First-principles data

At the HSE06 level, neutral antisite Pt on the Bi sublattice (site 1 of 2) in tetragonal Sr8PtBi5 in #82 (28-atom host supercell, chemical potentials taken from the elemental phases) (remark: doubtful: it includes the strain energy of another functional's geometry) shows an E_f of 0.49 eV.
At the HSE06 level, a neutral Co-site vacancy in cubic Rb3CoH6 in #225 (40-atom host supercell, chemical potentials taken from the elemental phases) (remark: doubtful: it includes the strain energy of another functional's geometry) shows an E_f of 4.63 eV.